DFT results

According to r2SCAN, Ba2YCu (space group Cmcm) has a formation energy of -0.04 eV atom⁻¹.
At the r2SCAN level, Na3LaN (space group P4/nmm) shows a formation energy of -0.58 eV atom⁻¹.